* rhombohedral Mn3CoSi4 (No. 146): r2SCAN+DMFT at 600 K with a fixed double counting, paramagnetic DMFT bandgap E_g in the PM phase 0.0 eV, largest DMFT instantaneous on-site magnetic moment (z component) 1.86 Bohr magnetons, local magnetic moment at long times in dynamical mean-field theory 0.45 Bohr magnetons
* orthorhombic Ho2Ru3Ge5 (No. 72): r2SCAN meta-GGA (remark: 4f moments left out) magnetic moment 0.00 μB/atom